When trigonal Hf$_{2}$CoLaN$_{4}$ [P$\bar{3}$m1] is calculated with DFT (r2SCAN), the volume is 14.1 Å³ per atom.

We ran r2SCAN+rVV10 on orthorhombic HfGeAs$_{2}$ [Cmc2$_{1}$] and found that its formation energy is -0.36 eV per atom.

We ran r2SCAN+rVV10 on tetragonal Ag$_{3}$As$_{2}$ [P4/mmm] and found that its density is 8.60 g/cm³, its energy above competing phases is 145 meV/atom, its cohesive energy is 2.98 eV/atom and its states at Fermi level is 0.31 per eV per atom.

We ran DFT (r2SCAN) on orthorhombic CuIrNb [Pnma] and found that its density is 12.97 g/cm³, its energy above competing phases is 79 meV/atom, its cohesive energy is 6.13 eV/atom and its states at Fermi level is 0.24 per eV per atom.

We ran r2SCAN+rVV10 on orthorhombic Nb$_{2}$TiS$_{4}$ [Pmma] and found that its bulk modulus is 109 GPa.

We ran r2SCAN+rVV10 on HgSc2SiO6 [P-1] and found that its calculated least direct gap is 3.64 eV.

When MgZrB2O6 [R-3, no. 148] is calculated with DFT (r2SCAN), the magnetic moment is 0.00 μB per atom.

We ran DFT (r2SCAN) on tetragonal Ti$_{2}$BaSb$_{2}$ [I4/mmm] and found that its lowest optical vibration at Γ is 77 cm⁻¹ and its highest vibration at Γ, without the longitudinal shift is 248 cm⁻¹.

When triclinic Ba$_{6}$Si [P$\bar{1}$] is calculated with DFT (r2SCAN), the volume is 55.2 Å³ per atom.

When orthorhombic Zn$_{2}$GeO$_{3}$ [Pna2$_{1}$] is calculated with DFT (r2SCAN), the formation energy is -1.51 eV per atom.

We ran r2SCAN+rVV10 on Hg2Zn3O5 [C2] and found that its density is 7.99 g/cm³, its energy above competing phases is 56 meV/atom and its cohesive energy is 3.20 eV/atom.

When tetragonal Pt$_{2}$Co$_{4}$Ba [P4$_{2}$/mnm] is calculated with DFT (r2SCAN), the volume is 17.1 Å³ per atom.